Computed values

Task: estimate the r²SCAN result for an In atom (bonded to 5 O and 1 H; to 6 O without the defect; 2.11 Å from the defect) at an O vacancy holding one H (charge +1; as H on metal; the missing O was bonded to 2 In and 2 Zn; nearest metals Zn at 2.0 Å, Zn at 2.0 Å, In at 2.1 Å, Zn at 3.2 Å and Ga at 3.3 Å) in InGaZnO4 quenched into the amorphous state at 270 K ps⁻¹ (remark: not checked against measurements; a learned potential made the glass; includes a lasting rearrangement of the glass; without the cell's charged background, about 0.2 eV higher per unit of positive charge; with the core hole its sign may differ).
Answer: initial-state indium 1s core-electron binding energy minus its mean value in the film without defects 0.39 eV and initial-state In 1s core-level binding energy shift relative to the same atom in the defect-free structure 0.47 eV